Calculated properties

β-Si3N4(0001) with 6.0 NH2 and 6.0 NH per nm², etch step (*N)2(*NH)Hf(NH2) + HF(g) + H2O(g) → (*N)2(*NH)HfF + H2O(g) + NH3(g) (HF replacing NH2, with H2O as the proton's relay; Hf in place of the reacting Si atom; the site also has a dative bond to *NH), 1.50 nm² cell
functional: r2SCAN+rVV10
remark: the saddle covers only a later part of the step; the saddle may be that of another motion; charges from the smooth valence density
transition-state Bader charge q of the reacting hafnium atom: 2.46 e
transition-state Bader charge q of the reacting nitrogen atom: -1.28 e
transition-state Bader charge q of the reacting fluorine atom: -0.78 e
transition-state Bader charge q of the reacting oxygen atom: -1.35 e